First-principles data

## Ba3La (Pm-3m)
r2SCAN meta-GGA results
Fermi-surface average of v_F: 2.572 10⁵ m/s

## tetragonal InGa₂PSb₂ (I4̄m2), lattice parameters set to InGa₂PAs₂ values
r2SCAN meta-GGA results
calculated E_g^dir: 0.391 eV

## CdZn2HgSeTe3 (Cm), +1% biaxial strain in the (001) plane
Stillinger-Weber (force field) results
lowest zone-centre optic mode frequency (negative when imaginary): 66.10 cm-1

## rhombohedral CdAl₄As₄Se (R3m)
PET-OMat-S (machine-learned potential) results
lowest zone-centre optic mode frequency (negative when imaginary): 36.76 cm-1

## HfV3C4 (Pmm2)
DFT (PBEsol) results
density of states within about 0.2 eV of the Fermi energy: 0.550 states/eV per atom
G_Hill: 61.93 GPa
E_Hill: 168.8 GPa
ν (Hill average): 0.363
polycrystalline longitudinal elastic wave velocity v_l: 6.639 km/s
speed of sound (shear waves, polycrystal): 3.082 km/s

## tetragonal YCo₂SiAs (I4mm), lattice parameters set to YCo₂SiP values
SevenNet-l3i5 (machine-learned potential) results
remark: without LO-TO splitting
highest phonon wavenumber at q = 0 (without LO–TO splitting): 405 cm-1

## cubic Mg₄ZnCd₃Hg₄ (P4̄3m)
HSE06 hybrid DFT results
density of states within about 0.4 eV of the Fermi energy: 0.341 states/eV per atom

## trigonal MgIr₂Sn₂ (P3̄m1), under biaxial strain of +0.75% in the (112̄0) plane
DFT (PBEsol) results
mean atomic volume: 18.8 Å³/atom